Crystal  Space group  Case  Functional  Remark  Result  observed
Ti2GaAl  P4/mmm  (001) biaxial strain, ε = +0.75%  DFT (PBE)  -  electronic density of states near the Fermi level (within about 0.2 eV) 0.825 states/eV per atom; strain energy 0.803 meV per atom; average in-plane stress (tensile positive) 1.331 GPa  -
Sr2LaRuO6  R-3  +3% biaxial strain in the (11-20) plane  PBE0@PBE  -  calculated band gap 3.05 eV  -
B2 CoAl  Pm-3m  -  SCAN  -  electronic density of states near the Fermi level (within about 0.2 eV) 0.379 states/eV per atom; mean magnitude of the group velocity on the Fermi surface 3.017 10⁵ m/s  -
KInF4  I-4m2  -  SCAN  -  E_f -2.73 eV/atom  -
WHf2SiO8  P3m1  at 8 GPa  optB88-vdW  doubtful: the cell isn't fully relaxed  calculated band gap 0.00 eV  -
In4PAs2Sb  Pmm2  -  PBE+D3(BJ)  doubtful: it includes the strain energy of another functional's geometry  E_f -0.12 eV/atom  -
ZrSiC2  P3m1  -  DFT (PBEsol)  -  hole effective mass mh* harmonically averaged over directions 1.009 m₀  -
Sn2GeSi5  Pm  +1.5% biaxial strain in the (100) plane  GFN1-xTB (tight binding)  -  atomic volume 24.7 A^3/atom  -
KSrCO3F  P-6m2  +3% biaxial strain in the (11-20) plane  DFT (PBEsol)  -  strain energy 7.385 meV per atom; average in-plane stress (tensile positive) 2.509 GPa  -
GaN  R-3m  -  DFT (PBEsol)  -  K0 151 GPa  GaN (wurtzite, P63mc): bulk modulus 195 GPa
Mg2SbBr  R3m  -  DFT (LDA)  -  E_f -0.66 eV/atom  -
GeSi2  P3m1  (11-20) biaxial strain, ε = -2.4%  DFT (PBEsol)  without LO-TO splitting  highest optical phonon frequency at Γ 498 1/cm  -